First-principles data

crystal  case  functional  net spin on all the C atoms [electrons]  net spin on all the Sc atoms [electrons]  net spin on all the Si atoms [electrons]
4H-SiC  Sc_Si–Si_C, 4H, charge 0, S = 1/2, quasi-cubic C and Si sites, approx. C_3v symmetry  HSE06  0.23  0.17  0.60